DFT results

When an In atom (bonded to 6 O; 3.88 Å from the defect) at an O vacancy holding two H (charge 0; as two H on metals; the missing O was bonded to 2 Ga and 1 Zn; nearest metals Zn at 1.8 Å, Ga at 2.0 Å, Ga at 2.2 Å, In at 3.6 Å and Zn at 3.7 Å) in amorphous InGaZnO4 (cooled at 270 K/ps) is calculated with LAK on r²SCAN geometries (remark: such values missed their lab check, which had only other elements; a learned potential made the glass; includes a lasting rearrangement of the glass), the quadrupole coupling C_Q of ¹¹⁵In is 149 MHz.
When an In atom (bonded to 5 O; 3.79 Å from the defect) at interstitial H (charge -1; as H on metal; nearest metals In at 1.8 Å, In at 1.9 Å, In at 2.8 Å, In at 2.9 Å and In at 3.5 Å) in In2O3 in the amorphous state is calculated with r2SCAN (remark: such values missed their lab check, which had only other elements; a learned potential made the glass; usually not the lowest form at this charge), the quadrupole coupling C_Q of ¹¹⁵In is 92 MHz and the field-gradient asymmetry η is 0.21.